DFT results

| crystal | space group | case | functional | remark | result |
|---|---|---|---|---|---|
| Ti3Cu4O8 | No. 166 | (11-20) slab | DFT (r2SCAN) | may be polar | surface energy 0.89 J m⁻² |
| Ru12CrGe10As | No. 143 | - | DFT (r2SCAN) | - | computed VBM–CBM gap 0.00 eV |
| Nb6SrO16 | No. 38 | - | hybrid DFT (HSE06) | - | computed VBM–CBM gap 3.15 eV |
| TaScC | No. 74 | - | DFT (r2SCAN) | - | net spin moment 0.00 μB per atom |
| SnGeS4 | Pban | (010) surface | band alignment in G0W0 (on r2SCAN's bands) | - | IP (G0W0, most stable surface) 7.15 eV; EA (G0W0) 4.66 eV |
| Zn2NH2F3 | No. 63 | - | derived from HSE06, and from the study of self-trapping (r2SCAN+rVV10, with the carrier's self-interaction removed), with any spin-orbit correction | - | computed separation of the self-trapped hole level from the CBM (any SOC correction included in the gap) 2.77 eV |
| Mo2Sc2MnO12 | No. 60 | - | DFT (r2SCAN) | - | cell volume per atom 17.2 Å^3/atom |
| thiogallate-type Al2CdSe4 | - | - | r2SCAN+rVV10 | - | net spin moment 0.00 μB per atom |
| Co21Sc2B6 | No. 225 | (100) slab | DFT (r2SCAN) | - | surface energy 2.46 J m⁻² |
| Nb2S3 | No. 162 | - | DFT (PBEsol) | - | bulk modulus B 64 GPa |
| Cr6FeMn5N12 | No. 8 | - | DFT (r2SCAN) | - | mass density 6.12 g/cm3; energy relative to competing phases 72 meV/atom; cohesive energy (E_coh) 4.75 eV per atom; density of states at the Fermi level 0.31 per eV per atom |
| MgCaTe2 | No. 164 | - | r2SCAN+rVV10 | - | formation enthalpy -1.44 eV per atom |
| La4C9 | No. 220 | - | r2SCAN+rVV10 | - | net spin moment 0.00 μB per atom |
| V4RbO10 | No. 11 | - | DFT (r2SCAN) | the magnetic order is undecided | net spin moment 0.07 μB per atom |
| La23GdCu7AuO48 | P1 | - | r2SCAN+U | - | computed VBM–CBM gap 1.12 eV |
| HfTiSi4 | Amm2 | (115) surface | DFT (r2SCAN) | - | surface energy 1.74 J m⁻² |